Simulation summary

crystal & symmetry & method & remark & lowest optical phonon at the zone centre (negative if imaginary) [cm⁻¹] \\
\hline
Ti$_{2}$MoGe$_{2}$ & P4/mbm & PBEsol & - & 101.4 \\
MoPd7 & I4/mmm & GFN1-xTB (tight binding) & - & 27.74 \\
KNaMgCdBi2 & Pmm2 & MACE-MPA-0 (machine-learned potential) & - & 40.43 \\
In$_{3}$Al$_{3}$Sb$_{2}$As$_{4}$ & P3m1 & MACE-MPA-0 (machine-learned potential) & - & 27.75 \\
Re$_{3}$Ge & I4/mmm & PBEsol & - & -77.16 \\
Ca$_{4}$ZnO$_{5}$ & I4 & rigid-ion Morse (force field) & - & 108.1 \\
PdCuSn$_{6}$ & R$\bar{3}$ & MACE-MPA-0 (machine-learned potential) & - & 35.29 \\
PtCuPS$_{2}$ & Cmc2$_{1}$ & MACE-MPA-0 (machine-learned potential) & - & 75.02 \\
C$_{6}$H$_{8}$P$_{2}$O$_{4}$S & P2$_{1}$/m & rVV10 & - & -879.8 \\
Fe6Mn3PdNi2 & P4/mmm & PBEsol & doubtful & 62.72 \\
Pt$_{2}$PdCo$_{3}$ & P3m1 & PBEsol & - & 48.47 \\
Ag6HgGa & P4/mmm & HSE06 & - & 59.03 \\
Mo$_{5}$W$_{4}$Al & P4/mmm & SevenNet-l3i5 (machine-learned potential) & - & 43.61 \\
Sc2Cu9Ga & P4/mmm & MACE-MPA-0 (machine-learned potential) & - & 60.96 \\
Pd$_{6}$AuCu$_{2}$Sn$_{3}$ & Pmmm & r²SCAN & - & 51.69 \\
Be$_{3}$Zn$_{2}$CdSe$_{3}$Te$_{3}$ & Cm & PET-MAD-S 1.6 (machine-learned potential) & - & 57.50 \\